Computed values

## SrCu [P63/mmc]
r2SCAN+rVV10 results
one-dimensional r.m.s. amplitude of vibration of strontium atoms at 0 K: 0.048 Å
one-dimensional r.m.s. amplitude of vibration of copper atoms at 0 K: 0.050 Å